Calculated properties

When an O vacancy near where Al2O3 meets the (0001) face of 4H-SiC (2.9 Å deep in a-Al2O3 on Si-face 4H-SiC (0001), interface 1, 3 Al neighbours) is calculated with TASK (remark: one site in one model; a metastable level in HSE06; includes a wider rearrangement of the stack; not converged with the cell's size; a lower structure may be missing; the same calculation in HSE06 missed its lab check), the thermodynamic charge-state transition energy (+2/+1) measured from the valence band top of 4H-SiC is 1.95 eV. When the reaction [Ce(H2O)8]³⁺ + H2PO4⁻ ⇌ [Ce(H2PO4)(H2O)7]²⁺ + H2O in aqueous solution (ligand, in any protonation state: phosphate) is calculated with PBE0-D3(BJ)/SMD//B3LYP-D4 with no outer waters (remark: the same calculation in ωB97M-V/SMD missed its lab check; the method's mean absolute error on like measurements is 8.8 log units), the log10 of the association constant at 25 °C is 5.6. When an interstitial N atom in cubic GaAs (charge 0, spin 1/2, about C2v symmetry, nucleus: As with 4 Ga at 2.47 to 2.56 Å, 3.88 Å from the atom with the most spin, mean of 2 alike) is calculated with HSE06 hybrid DFT (remark: the isotropic part lacks core polarization; in a test radical the isotropic part was over 25% off the all-electron value), the ⁷⁵As A-tensor principal value closest to zero is 31.6 MHz, the ⁷⁵As A-tensor principal value (second largest in magnitude) is 32.6 MHz and the principal HFCC A(⁷⁵As), greatest in magnitude is 36.5 MHz. When an unsupported 0.8-nm-thick nanosheet with (0001) faces, made of MoP (space group P-6m2) (5 atomic layers, Mo-terminated on both sides, ordered O adlayer of 5.5 atoms/nm² on the top surface) is calculated with RPBE on rescaled r²SCAN geometries, the N(E_F) per atom of the conductor is 1.01 states/(eV atom). We ran rev-vdW-DF2 on the elementary step SiH2OH* → SiHOH* + H* on Si-terminated MoSi2(10-11) (hexagonal phase) (remark: this method missed its lab check; the surface itself rearranges; no saddle was found on the path) and found that its top of the proposed energy profile, referenced to the adsorbed reactant is 0.22 eV. We ran HSE06 ΔSCF on r²SCAN+rVV10 geometries on a surface O atom (bonded to 2 Al, and to Si of the adsorbate; 0.2 Å above the adsorbate-free surface's top heavy atom) beside reacted SiCl4 (split into Cl3Si (on Al and O) and Cl (on Al)) on clean α-Al2O3(0001) (0.73 nm⁻² coverage) (remark: its lab check passed, but had no case like this; other products may be lower) and found that its O 1s XPS peak position on a binding-energy scale zeroed at the adsorbate-free surface's vacuum level and calibrated with one measured line is 537.41 eV and its O 1s core-level shift with respect to the substrate line is 2.17 eV. We ran HSE06-D3(BJ)//r²SCAN+rVV10 on the reaction O-H* + RuO4 → O-RuO3(OH)* at a full inhibitor layer of butylphosphonic acid (bound by BuPO3H2 + OH* → PC4H10O3* + H2O; 3.4 per nm²), less one molecule per cell, on amorphous SiO2 with 4.1 OH per 100 Å² of surface (in-plane cell area 1.45 nm²) (remark: not checked against measurements; an unconfirmed saddle; one patch of a glass that a learned potential made; the slab has a lower form) and found that its ΔE‡ relative to the separated reactants is 0.92 eV, its transition-state energy relative to the adsorbed state is 1.61 eV and its increase in TS energy caused by the inhibitor, relative to the uninhibited surface, each at its best site is 0.11 eV. When the reaction Mo((CH3)3CN)2(N(CH3)2)2* → Mo((CH3)3CN)(N(CH3)2)2* + (CH3)3CN* on Mo(110) precovered with 3.4 N(CH3)2 per nm² (slab cell with a surface area of 1.75 nm²) is calculated with r²SCAN+rVV10//rev-vdW-DF2 (remark: the same calculation in rev-vdW-DF2 missed its lab check on clean surfaces' barriers; it binds differently on the clean surface), the transition-state energy relative to that on the clean surface, both referenced to the gas phase is 4.75 eV. When gaseous SH(NEt2) (name: (diethylamido)hydridosulfur) is calculated with ωB97M-V//ωB97X-D3(BJ), the N 2p weight in the hole orbital created by vertical ionization is 66 %, the H 1s weight in the hole orbital created by vertical ionization is 21 %, the C 2p weight in the hole orbital created by vertical ionization is 6 % and the r_rms (ionized orbital, vertical ionization) is 1.6 Å. When a vacuum-separated ZrO2 (010) slab containing 6 cation planes and constructed from the non-centrosymmetric orthorhombic structure (space group Pca2_1) (polarization along c, fluorine substituted for oxygen 2:1 on both surfaces, 2 O replaced per surface per 27 Å² cell) is calculated with LDA on r²SCAN+rVV10 geometries (remark: not checked against measurements), the parent bulk phase energy with the monoclinic (P21/c) bulk set to zero is 40.1 meV per cation. We ran scalar-relativistic CCSD(T) on a single gas-phase pair of neutral Cl and W atoms (energies in the center-of-mass system, classical scattering by the repulsive branch of the lowest state identified) (remark: not checked against measurements) and found that its transport cross-section σ_tr at E = 100 eV is 4.13 Å², its transport cross-section σ_tr at E = 300 eV is 2.57 Å², its transport cross-section σ_tr at E = 1000 eV is 1.37 Å² and its transport cross-section σ_tr at E = 3000 eV is 0.705 Å². When a Ga atom (bonded to 4 O; to 5 O without the defect; 2.57 Å from the defect) at an O vacancy (charge 0; the missing O was bonded to 2 Ga and 2 Zn; nearest metals Ga at 1.2 Å, Zn at 1.8 Å, Zn at 1.9 Å, Ga at 2.6 Å and Ga at 2.9 Å) in InGaZnO4 in a low-density amorphous state at 5.53 g/cm³ is calculated with r2SCAN meta-GGA (remark: not checked against measurements; a learned potential made the glass; with the core hole its sign may differ), the ΔE_B(Ga 1s, initial state) with respect to the pristine-film Ga average is 0.23 eV and the change in the atom's initial-state Ga 1s binding energy on introducing the defect is 0.24 eV. We ran r²SCAN on r²SCAN+rVV10 geometries on the reaction Ta-O + H2O → Ta-OH + H-O of one molecule with one Ta-O bond in amorphous Ta2O5 (at the bond with the lowest transition state found) (remark: barely checked against measurements; a learned potential made the glass; probably about 0.2 eV too low, to judge by coupled cluster on molecules; the search is unsure in glasses with a metal; the attacked bond doesn't fully break; includes the molecule's move from another atom, where it may react more easily) and found that its transition-state energy above the molecule's lowest state beside the bond is 0.37 eV. When wurtzite AlN with Ca on 8.33% of the cation sites and Hf on 8.33% of the cation sites ((0001) film at 0% biaxial strain, one quasi-random Al40Ca4Hf4N48 cell, single domain) is calculated with r2SCAN meta-GGA (remark: the same calculation in r2SCAN+rVV10 missed its lab check), the d33,f (clamped film, out-of-plane) is 5.77 pm/V. We ran rev-vdW-DF2 on the elementary step SiF2I* → SiFI* + F* on the Ni-terminated (100) surface of δ-Ni2Si (axes b < a < c) (remark: this method missed its lab check; a bond is so stretched that an adsorbate may be little more than its pieces) and found that its transition-state energy relative to the adsorbed reactant is 1.23 eV. We ran RPBE on a Si dangling bond with three Si back-bonds in the near-interface region of Si(001) covered by HfSiO4 (0.6 Å into the Si from interface 1, the upper (001) face of Si against HfSiO4, total charge 0, reaction: Si• + HF → Si-F + H) (remark: one path at one site in one model; the released atom ends up bonded, not free; more than one step, with one saddle converged; not checked against measurements) and found that its activation energy of the forward reaction is 1.21 eV and its E_TS − E_FS is 0.36 eV. We ran RPBE on rescaled r²SCAN geometries on a free-standing 0.37 nm thick (101) film of CuAl2 (space group I4/mcm) (6 atomic layers, both faces Al-terminated and cut 0.34 Å above the next Cu layer) (remark: not checked against measurements) and found that its energy ΔE above the bulk crystalline phase (T = 0 K) is 0.507 eV per atom and its excess energy per unit nominal surface area at 0 K is 1.02 J/m2. We ran r²SCAN+rVV10 on Ga on the Sb site in orthorhombic Sb2Se3 (space group Pnma) (Wyckoff 4c, CN = 5 (Se), d_avg = 2.84 Å) and found that its shortest Ga–Se separation, defect charge 0 is 2.38 Å and its Ga off-site displacement, q = 0 is 0.78 Å. When SrCd2 (space group Imma) (r2SCAN structure, axes a < b < c) is calculated with PBEsol + Boltzmann transport with a constant relaxation time (remark: the same calculation in r2SCAN missed its lab check on Hall coefficients for a constant mean free path), the ordinary Hall effect (OHE) coefficient in a weak a-axis magnetic field at 295 K (negative for electrons) is -2.69 ×10⁻¹⁰ m³/C, the normal Hall coefficient at 295 K (low field along b, negative for n-type conduction) is 6.42 ×10⁻¹⁰ m³/C, the ordinary Hall coefficient R_0 in the low-field limit (T = 295 K, H ∥ c, negative for electrons) is 1.37 ×10⁻¹⁰ m³/C and the 295 K ordinary Hall coeff. (low field, avg. over directions, − for electrons, + for holes) is 1.70 ×10⁻¹⁰ m³/C. When the Nb_Al substitutional defect in an Mo(110)/amorphous Al2O3/Mo(110) metal-insulator-metal stack (2.4 Å off the electrode's outermost plane at interface 1, site: 4 O, 8.9×10¹³ per cm²) is calculated with DFT (PBEsol) (remark: one site in one model; includes another atom's leaving its site; includes a wider rearrangement of the stack; only its sign was checked against measurements), the change in electron barrier height, ΔΦ_B,n (positive = higher EWF) is -0.08 eV. When the aqueous-phase conversion of [Mn(H2O)6]³⁺ to [MnCl(H2O)5]²⁺ by coordination of Cl⁻ and loss of H2O is calculated with LC-ωPBE-D3(BJ)/SMD//B3LYP-D4 with no outer waters (remark: the same calculation in ωB97M-V/SMD missed its lab check; the method's mean absolute error on like measurements is 8.8 log units), the log10 of the association constant at 25 °C is 16.8. We ran DFT (PBEsol) on Pca2₁ ZrO2 with 6.25% Ti on the cation sites (ε = 0% (biaxial), (111) film, Zr30Ti2O64 SQS supercell, uniform P reversal along the tetragonal-mediated path) (remark: the same calculation in r2SCAN+rVV10 missed its lab check; real films switch at far lower fields) and found that its intrinsic coercive field from max. dE/dP along the path, forward switching is 9.2 MV/cm and its backward-switching intrinsic E_c, from the steepest gradient of the energy–polarization path is 9.5 MV/cm. When a Ga atom (bonded to 5 O; 3.49 Å from the defect) at interstitial H (charge -1; as H on metal; nearest metals Zn at 1.6 Å, Zn at 1.7 Å, In at 2.9 Å, In at 3.1 Å and Zn at 3.3 Å) in amorphous InGaZnO_x (In/Ga/Zn molar ratio 2/1/3) is calculated with r2SCAN meta-GGA (remark: such values missed their lab check; a learned potential made the glass; usually not the lowest form at this charge), the gallium-71 quadrupolar coupling C_Q is 14.5 MHz and the EFG asymmetry parameter η is 0.47. We ran r²SCAN+rVV10 on the etch step *MgBr + HBr(g) → *MgBr-Br + H (on 1 O) (HBr splitting its H-Br bond; once the site has reacted with 1 HBr) on bare (100) surface of MgO (A_cell = 1.41 nm²) and found that its highest occupied level of the slab relative to the vacuum level before reaction is -6.17 eV and its E_LUMO (slab, before reaction, vs. vacuum) is -2.29 eV.